{"compound": "SrCaCu2F8 (strontium calcium copper fluoride)", "space_group": "#82", "system": "Cr at the Cu position (Cr(Cu)) (site 2 of 2), 1 in 8", "method": "r2SCAN", "average distance from the dopant site to its 4 nearest neighbors [angstrom]": 1.925, "relative change in mean atomic volume [%]": 0.444}
{"compound": "21R-SiC", "space_group": "#160", "system": "Bi at the Si position (Bi(Si)) (site 2 of 7), 14.3% Bi", "method": "r2SCAN", "average distance from the dopant site to its 4 nearest neighbors [angstrom]": 2.426, "relative change in mean atomic volume [%]": 17.02}